DFT results

When the (S_O + Zr_Si) complex in alpha-quartz silicon dioxide (most favourable atomic arrangement for each defect charge) is calculated with HSE (remark: the supercell may bias an open shell's anisotropy; not checked against measurements), the ε(+1/0) − E_VBM at ΔV/V = -1.5% (hydrostatic) is 2.178 eV, the ε(+1/0) − E_VBM at ΔV/V = +1.5% (hydrostatic) is 2.047 eV, the Fermi level above EV at which the stable charge state changes between +1 and 0, with -2% biaxial strain in the (001) plane is 2.266 eV, the Fermi level above EV at which the stable charge state changes between +1 and 0, with +2% biaxial strain in the (001) plane is 1.897 eV, the (+1/0) charge transition level above the VBM at -1% strain under uniaxial stress along [100], most favorable defect orientation is 2.170 eV and the (+1/0) charge transition level above the VBM at +1% strain under uniaxial stress along [100], most favorable defect orientation is 2.070 eV.
When the (Be_C + Be_C) complex in diamond (carbon) (most favourable atomic arrangement for each defect charge) is calculated with HSE, the ε(-1/-2) − E_VBM at ΔV/V = -1.5% (hydrostatic) is 1.824 eV, the ε(-1/-2) − E_VBM at ΔV/V = +1.5% (hydrostatic) is 1.755 eV, the defect level (-1/-2) above Ev with -2% biaxial strain in the (001) plane, in the energetically preferred orientation is 1.805 eV, the defect level (-1/-2) above Ev with +2% biaxial strain in the (001) plane, in the energetically preferred orientation is 1.514 eV, the (-1/-2) charge transition level above the VBM at -1% strain under uniaxial stress along [110], most favorable defect orientation is 1.776 eV and the (-1/-2) charge transition level above the VBM at +1% strain under uniaxial stress along [110], most favorable defect orientation is 1.750 eV.
When Hf on Al's site next to interstitial H in rhombohedral LaAlO3 (R-3c) (in its lowest form at each charge) is calculated with HSE (remark: rough, as the host's stress is far from linear; the supercell may bias an open shell's anisotropy; not checked against measurements), the ε(+1/0) − E_VBM at ΔV/V = -1.5% (hydrostatic) is 1.938 eV, the ε(+1/0) − E_VBM at ΔV/V = +1.5% (hydrostatic) is 1.917 eV, the Fermi level above EV at which the stable charge state changes between +1 and 0, with +2% biaxial strain in the (001) plane is 1.830 eV and the (+1/0) charge transition level above the VBM at -1% strain under uniaxial stress along [100], most favorable defect orientation is 1.838 eV.
When the (F_O + Y_Hf) complex in HZO (HfZrO₄) (#7) (ordered alloy, ground-state structure in each charge state) is calculated with HSE (remark: its two charges lie on unlike sites or axes; not checked against measurements), the ε(0/-2) − E_VBM at ΔV/V = -1.5% (hydrostatic) is 5.427 eV, the ε(0/-2) − E_VBM at ΔV/V = +1.5% (hydrostatic) is 5.329 eV, the Fermi level above EV at which the stable charge state changes between 0 and -2, with -2% biaxial strain in the (001) plane is 5.353 eV, the Fermi level above EV at which the stable charge state changes between 0 and -2, with +2% biaxial strain in the (001) plane is 5.342 eV, the ε(0/-2) − E_VBM under [100] uniaxial stress at -1% strain is 5.350 eV and the ε(0/-2) − E_VBM under [100] uniaxial stress at +1% strain is 5.400 eV.
We ran HSE on the (Ca_Y + Ge_Y) complex in C-type yttria (most favourable atomic arrangement for each defect charge) (remark: the supercell may bias an open shell's anisotropy; not checked against measurements) and found that its ε(+2/+1) − E_VBM at ΔV/V = -1.5% (hydrostatic) is 0.481 eV, its ε(+2/+1) − E_VBM at ΔV/V = +1.5% (hydrostatic) is 0.579 eV, its defect level (+2/+1) above Ev with -2% biaxial strain in the (001) plane, in the energetically preferred orientation is 0.512 eV, its defect level (+2/+1) above Ev with +2% biaxial strain in the (001) plane, in the energetically preferred orientation is 0.552 eV, its (+2/+1) charge transition level above the VBM at -1% strain under uniaxial stress along [110], most favorable defect orientation is 0.517 eV and its (+2/+1) charge transition level above the VBM at +1% strain under uniaxial stress along [110], most favorable defect orientation is 0.523 eV.
We ran HSE on vanadium (V, which isn't a vacancy) on Zn's site in wurtzite ZnO (P63mc) (in its lowest form at each charge) (remark: not checked against measurements) and found that its ε(+2/+1) − E_VBM at ΔV/V = -1.5% (hydrostatic) is 1.361 eV, its ε(+2/+1) − E_VBM at ΔV/V = +1.5% (hydrostatic) is 1.465 eV, its Fermi level above EV at which the stable charge state changes between +2 and +1, with -2% biaxial strain in the (001) plane is 1.317 eV, its Fermi level above EV at which the stable charge state changes between +2 and +1, with +2% biaxial strain in the (001) plane is 1.524 eV, its (+2/+1) charge transition level above the VBM at -1% strain under uniaxial stress along [100], most favorable defect orientation is 1.386 eV and its (+2/+1) charge transition level above the VBM at +1% strain under uniaxial stress along [100], most favorable defect orientation is 1.413 eV.
We ran HSE on O on As's site next to Si on Ga's site in zinc-blende GaAs (F-43m) (in its lowest form at each charge) and found that its ε(+2/0) − E_VBM at ΔV/V = -1.5% (hydrostatic) is 0.549 eV, its ε(+2/0) − E_VBM at ΔV/V = +1.5% (hydrostatic) is 0.687 eV, its defect level (+2/0) above Ev with -2% biaxial strain in the (001) plane, in the energetically preferred orientation is 0.318 eV, its defect level (+2/0) above Ev with +2% biaxial strain in the (001) plane, in the energetically preferred orientation is 0.541 eV, its (+2/0) charge transition level above the VBM at -1% strain under uniaxial stress along [110], most favorable defect orientation is 0.524 eV and its (+2/0) charge transition level above the VBM at +1% strain under uniaxial stress along [110], most favorable defect orientation is 0.596 eV.
We ran HSE on Rhᵢ in corundum (aluminum oxide) (most favourable atomic arrangement for each defect charge) (remark: the supercell may bias an open shell's anisotropy; not checked against measurements) and found that its ε(+2/+1) − E_VBM at ΔV/V = -1.5% (hydrostatic) is 3.948 eV, its ε(+2/+1) − E_VBM at ΔV/V = +1.5% (hydrostatic) is 3.938 eV, its Fermi level above EV at which the stable charge state changes between +2 and +1, with -2% biaxial strain in the (001) plane is 3.949 eV, its Fermi level above EV at which the stable charge state changes between +2 and +1, with +2% biaxial strain in the (001) plane is 3.694 eV, its (+2/+1) charge transition level above the VBM at -1% strain under uniaxial stress along [100], most favorable defect orientation is 3.959 eV and its (+2/+1) charge transition level above the VBM at +1% strain under uniaxial stress along [100], most favorable defect orientation is 3.926 eV.
When the (Ge_Ga + Mg_Ga) complex in β-gallium(III) oxide (#12) (most favourable atomic arrangement for each defect charge) is calculated with HSE (remark: the supercell may bias an open shell's anisotropy; not checked against measurements), the ε(+1/0) − E_VBM at ΔV/V = -1.5% (hydrostatic) is 0.459 eV, the ε(+1/0) − E_VBM at ΔV/V = +1.5% (hydrostatic) is 0.517 eV, the Fermi level above EV at which the stable charge state changes between +1 and 0, with -2% biaxial strain in the (001) plane is 0.326 eV, the Fermi level above EV at which the stable charge state changes between +1 and 0, with +2% biaxial strain in the (001) plane is 0.575 eV, the ε(+1/0) − E_VBM under [100] uniaxial stress at -1% strain is 0.445 eV and the ε(+1/0) − E_VBM under [100] uniaxial stress at +1% strain is 0.532 eV.
We ran HSE on Al on Si's site next to Pt on Si's site in diamond cubic Si (Fd-3m) (in its lowest form at each charge) (remark: the spin is unsure) and found that its ε(0/-1) − E_VBM at ΔV/V = -1.5% (hydrostatic) is 0.624 eV, its ε(0/-1) − E_VBM at ΔV/V = +1.5% (hydrostatic) is 0.648 eV, its defect level (0/-1) above Ev with -2% biaxial strain in the (001) plane, in the energetically preferred orientation is 0.432 eV, its defect level (0/-1) above Ev with +2% biaxial strain in the (001) plane, in the energetically preferred orientation is 0.421 eV, its (0/-1) charge transition level above the VBM at -1% strain under uniaxial stress along [110], most favorable defect orientation is 0.532 eV and its (0/-1) charge transition level above the VBM at +1% strain under uniaxial stress along [110], most favorable defect orientation is 0.544 eV.
When the (Hf_Si + P_Si) complex in beta-silicon nitride (#176) (most favourable atomic arrangement for each defect charge) is calculated with HSE (remark: its two charges lie on unlike sites or axes; not checked against measurements), the ε(-1/-3) − E_VBM at ΔV/V = -1.5% (hydrostatic) is 4.651 eV, the ε(-1/-3) − E_VBM at ΔV/V = +1.5% (hydrostatic) is 4.594 eV, the Fermi level above EV at which the stable charge state changes between -1 and -3, with -2% biaxial strain in the (001) plane is 4.796 eV, the Fermi level above EV at which the stable charge state changes between -1 and -3, with +2% biaxial strain in the (001) plane is 4.438 eV, the (-1/-3) charge transition level above the VBM at -1% strain under uniaxial stress along [100], most favorable defect orientation is 4.673 eV and the (-1/-3) charge transition level above the VBM at +1% strain under uniaxial stress along [100], most favorable defect orientation is 4.684 eV.